Simulation summary

r2SCAN+rVV10 predicts that a rock-salt MgO supercell with 6 of its 16 Mg atoms replaced by Be (one quasi-random cell, stress-free, space group P1, pseudocubic axes a ≤ b ≤ c) (remark: not checked against measurements; the rock-salt cell is probably only metastable; the rock-salt cell is far from its ideal form) has a cell length a of 3.978 Å, a b-axis lattice constant of 4.289 Å, a cell parameter along the c axis of 4.376 Å, a V per formula unit of 18.66 Å³ and a largest deviation of α, β or γ from 90° of 0.9 °.

r2SCAN with semicore states gives a Ga atom (bonded to 4 O at 1.83 to 1.87 Å) in Ga2O3 in the amorphous state (defect-free, quenched sample 3) (remark: such values missed their lab check; a learned potential made the glass; the sign means little, as η is near 1) a nuclear quadrupole coupling constant C_Q of ⁷¹Ga of -13.9 MHz.

PBE0-D3(BJ)/SMD//B3LYP-D4 with no outer waters gives the complexation equilibrium [Ca(H2O)9]²⁺ + C2H4NO2⁻ ⇌ [Ca(C2H4NO2)(H2O)5]⁺ + 4 H2O in water (ligand, in any protonation state: glycinate) (remark: the same calculation in ωB97M-V/SMD missed its lab check; the method's mean absolute error on like measurements is 8.8 log units) a decadic logarithm of the complexation constant at 25 °C of 10.6.

r2SCAN+rVV10 predicts that the reaction O-H* + Mo(PhEt)2 → O-Mo(PhEt)(PhEt·H)* (Mo(PhEt)2 = bis(ethylbenzene)molybdenum) at a full inhibitor layer of acetic acid (bound by AcOH + OH* → C2H3O2* + H2O; 3.4 per nm²), less one molecule per cell, on OH-terminated amorphous SiO2 (4.1 OH nm⁻²) (1.45 nm² cell) (remark: not checked against measurements; a structure isn't fully relaxed; an unconfirmed saddle; one patch of a glass that a learned potential made; the slab has a lower form) has a surface reaction barrier starting from the adsorbed state of 2.07 eV.

DFT (r2SCAN) predicts that calcium- and silicon-codoped wurtzite Al0.67Sc0.33N, with 4.17% and 4.17% of cation sites occupied, respectively (stress-free, one quasi-random Al28Sc16Si2Ca2N48 cell) has a static dielectric constant perpendicular to c at fixed strain of 9.76 and a low-frequency dielectric constant for E ∥ c, clamped cell of 12.89.

rev-vdW-DF2 predicts that Al(CH2CHCH2)Cl2(a) → Al(CH2CHCH2)Cl(a) + Cl(a) on NiAl(110)-Al/Ni (remark: this method missed its lab check) has a barrier height from the adsorbed reactant to the transition state of 0.36 eV and a transition-state energy referenced to the vapor-phase reactant of -1.55 eV.

DLPNO-CCSD(T)/CBS//B3LYP-D4 plus ωB97M-V/SMD solvation predicts that the aqueous cleavage of the B-F bond of [B(OH)F2-F]⁻ by OH⁻ (3 further explicit waters, etchant at 1 mol/L, dissociative path) (remark: this method missed its lab check; continuum solvation is poor at so high a charge) has a reactant-complex free energy at 25 °C, referenced to the free reactants of 34.8 kJ/mol, a Gibbs energy of the first transition state relative to the separated reactants (B-F breaks, 25 °C) of 87.4 kJ/mol, a free-energy change at 25 °C from the separated reactants to the intermediate with the bond broken and the site left vacant of 66.3 kJ/mol, a ΔG(separated reactants → transition state 2) for forming the B–O bond at 25 °C of 91.3 kJ/mol and a relative free energy of the product complex (PC) at 25 °C, with the sum of the isolated reactants set to zero of -4.8 kJ/mol.

hybrid DFT (HSE06) predicts that O vacancy with added F near the amorphous HfO2/amorphous In2O3 interface (1.3 Å into the amorphous In2O3 from interface 1) (remark: one site in one model) has a net spin moment of the cell at charge +1 of 0.00 Bohr magnetons, a F–In bond length, the shortest bond of the F atom, in charge state +1 of 2.109 Å and an atomic charge of F in the intrinsic atomic orbital basis, charge state +1 of -0.50 e.

transition-state theory on r2SCAN+rVV10 predicts that the reaction N-[C4H8O]* + Hf(MeCp)2Me(OMe) → N-Hf(MeCp)2(OMe)* + [C4H8O]Me* (Hf(MeCp)2Me(OMe) = methoxo(methyl)bis(methylcyclopentadienyl)hafnium) at a full inhibitor layer of butanal (bound by butanal → C4H8O*; 0.9 per nm²) on amorphous Si3N4 surface with 4.3 NH2 nm⁻² and 4.3 NH nm⁻² (1.16 nm² cell, gas at 10 Pa) (remark: not checked against measurements; a structure isn't fully relaxed; from a constrained structure, not a true saddle; its edge-sharing tetrahedra may be unusually reactive; one patch of a glass that a learned potential made; the slab has a lower form; with estimated vibrations) has a log10 A (s⁻¹), reaction from the adsorbed state, 250 °C of 10.5 and a log10 k_fwd (k_fwd in s⁻¹, adsorbed reactant) at 250 °C of -32.4.

CCSD(T)//ωB97X-D3(BJ) predicts that the gas-phase dissociative electron attachment e⁻ + Si2H5Cl → SiH3SiHCl + H⁻ (parent molecule: chlorodisilane) (remark: not checked against measurements) has a thermochemical threshold at 0 K of 3.05 eV.

HSE06-D3(BJ)//r2SCAN+rVV10 predicts that the ligand transfer F* + SiCl2(CH3)2 → Cl* + SiFCl(CH3)2, which hands Cl to a top Al atom (originally bonded to 2 O and 2 F) on amorphous Al2O3 with 7.2 F/nm² (1.11 nm² cell) (remark: r2SCAN+rVV10 missed its lab check on barriers; one patch of a glass that a learned potential made; the barrier may be largely the molecule's release from another site; the surface is metastable, as it has a lower form) has an E(TS) − E(adsorbed state) of 0.86 eV, a relative energy of the transition state, with the separated reactants as zero of -0.01 eV and a reverse reaction barrier with the products still adsorbed of 0.97 eV.

r2SCAN-D4//ωB97X-D3(BJ) gives the oxidative addition Rh(acac)(cod)(g) + H2(g) → RhH2(acac)(cod)(g) (acac: acetylacetonate, cod: 1,5-cyclooctadiene) (remark: the same calculation in ωB97M-V missed its lab check on transition metals' reaction enthalpies; a species has a lower, rearranged form) an enthalpy change from reactants to products at 298 K of 47.0 kJ/mol.

rev-vdW-DF2//r2SCAN+rVV10 gives the reaction HfI4 → HfI3* + I* at a full inhibitor layer of acetic acid (bound by AcOH → C2H3O2* + ½ H2; 7.6 per nm²), less one molecule per cell, on bare Ru(0001) (1.57 nm² cell) (remark: not checked against measurements) a reaction energy to the adsorbed products, relative to the separated reactants of -1.80 eV.

ωB97M-V/SMD//B3LYP-D4 predicts that the aqueous cleavage of the Si-N bond of Si(NH2)2(OH)-NHSiH3 (a cluster model of silicon nitride) by HO2⁻ (keeping its O-O bond) (3 further explicit waters, etchant at 1 mol/L, associative path) (remark: this method missed its lab check) has a relative electronic energy of the pre-reactive complex (separated reactants set to zero) of -62.8 kJ/mol, an Eel(TS1, Si-O formation) − Eel(separated reactants) of -21.2 kJ/mol, an electronic energy of adduct IM1 with respect to the separated reactants of -72.3 kJ/mol, an electronic energy of TS2 (H transfer) relative to the separated reactants of -31.3 kJ/mol, an electronic energy change on forming the second intermediate (an adduct) from the isolated reactants of -33.8 kJ/mol and an electronic energy change from the separated reactants to transition state 3 (Si-N bond dissociation) of -21.7 kJ/mol.

ωB97M-V//PBE0-D3(BJ) predicts that the gas-phase reaction Al(CH3)2Br → Al(CH3)2 + Br (remark: not checked against measurements) has a molar enthalpy of reaction at 298 K of 444.1 kJ/mol.

B3LYP-D4/C-PCM gives the intermediate in the aqueous cleavage of the Si-C bond of Si(OH)3-C2H5 (a cluster model of a low-k film, as made or after a plasma) by water (3 further explicit waters, in pure water, dissociative path; at this point: with the bond broken and nothing in its place) a distance between the central Si and the leaving C of 3.147 Å.

r2SCAN-D4//ωB97X-D3(BJ) gives the gas-phase ion-pair formation e⁻ + Si(OH)2(OMe)2 → Si(OH)(OMe)2⁺ + OH⁻ + e⁻ (remark: not checked against measurements) a thermochemical threshold at 0 K of 10.41 eV.

r2SCAN-D4/SMD//B3LYP-D4 predicts that the breaking of the Si-N bond of the SiN_x model cluster Si(NH2)3-NHSiH3 by the H3PO4/H3O⁺ pair in water (3 further explicit waters, etchant at 1 mol/L, its parts already together, associative path) (remark: this method missed its lab check) has a G_rel of the 3rd intermediate (adduct, T = 25 °C, zero at isolated reactants) of -132.2 kJ/mol, a Gibbs free energy of the fourth transition state (2 H transfers) relative to the separated reactants at 25 °C of -135.7 kJ/mol, a ΔG(INT4) vs. separated reactants (adduct, 25 °C) of -144.0 kJ/mol, a Gibbs free energy of TS5 (H transfer) relative to the separated reactants at 25 °C of -143.6 kJ/mol, a free-energy difference at 25 °C (fifth intermediate, an adduct, minus separated reactants) of -157.2 kJ/mol and a relative free energy of TS6 (Si-N scission, 25 °C, isolated reactants = 0) of -117.0 kJ/mol.

HSE06 (partly with r2SCAN force constants) + T-matrix and Boltzmann transport gives interstitial F in BN in F-43m (charge +1, no free-carrier scattering, 1e20 defects/cm³) (remark: the same calculation in r2SCAN missed its lab check on dopants that give free carriers; the defect's scattering is probably a little low; from a small supercell, whose images affect the defect strongly) a kL (T = 200 K) of 889 W m-1 K-1, a kL (T = 400 K) of 403 W m-1 K-1 and a kL (T = 600 K) of 318 W m-1 K-1.

hybrid DFT (HSE06) predicts that the (V_Zr–V_O) defect complex in monoclinic HZO in Pc (polar orthorhombic phase, Hf and Zr in alternate (001) planes, charge -1, spin 1/2, on the O site with 1 Hf and 2 Zr at a mean 2.11 Å, about C1 symmetry, nucleus: Zr with 8 O at 2.04 to 2.73 Å, 2.73 Å from the atom with the most spin) (remark: this charge is never the stable one; the isotropic part is numerically unsure by about 3 MHz; the isotropic part lacks core polarization) has an isotropic hyperfine parameter a for zirconium-91 of 4.76 MHz.

RPBE//r2SCAN+rVV10 predicts that amorphous HfO2 with 6.7 OH per nm², after replacing 0.8 OH per nm² by Cl (1.20 nm² cell) (remark: one patch of a glass that a learned potential made) has a shift of the vacuum level from the unmodified surface, relative to the potential deep in the slab of 0.62 eV.

r2SCAN ΔSCF on HSE06 geometries predicts that an O atom (bonded to 3 Al at 1.77 to 2.00 Å; 2.2 Å from the defect's centre; 5.4 Å into the amorphous Al2O3 from the interface) at an O vacancy (charge +2; 5.1 Å into the amorphous Al2O3 from the interface) in a stack of amorphous Al2O3 on an amorphous InGaZnO4 substrate (remark: atoms' shifts narrowly missed their lab check; one small model of the interface; includes a wider rearrangement of the stack) has a ΔEB(O 1s) relative to the same atom in the defect-free system of 1.04 eV.

DFT (r2SCAN) predicts that a Ga atom (bonded to 4 O; 3.85 Å from the defect) at an O vacancy (charge 0; the missing O was bonded to 1 In and 2 Ga; nearest metals Ga at 1.5 Å, Ga at 1.6 Å, In at 2.7 Å, Zn at 3.3 Å and In at 3.5 Å) in amorphous In-Ga-Zn-O (In:Ga:Zn = 1:3:2) (remark: such values missed their lab check; a learned potential made the glass) has a nuclear quadrupole coupling constant C_Q of ⁷¹Ga of -16.2 MHz and an asymmetry parameter η of the electric field gradient tensor of 0.56.

scalar-relativistic Hartree-Fock gives the isolated neutral Si–Se diatomic system (lowest electronic state found, head-on collision, by centre-of-mass energy) (remark: not checked against measurements) a minimum approach distance at an energy of 1000 eV of 0.4954 Å and a minimum approach distance at an energy of 3000 eV of 0.3252 Å.